First-principles data

Task: estimate the HISS result for V7Ge (Pm-3).
Answer: lowest optical phonon at the zone centre (negative if imaginary) 133.6 cm⁻¹

Q: What does HISS give for ZrNi2Si2 (I4/mmm)?
A: The density of states within about 0.2 eV of the Fermi level is 0.318 states/eV per atom.

Q: What does PET-MAD-S 1.6 (machine-learned potential) give for Si6C3Sn2Ge (Fmm2)?
A: The bulk modulus is 103 GPa.

Task: estimate the r²SCAN result for CoMo3 (Cmmm).
Answer: electron-phonon coupling constant λ 0.423 and electrons' mean free path at 300 K 8.067 nm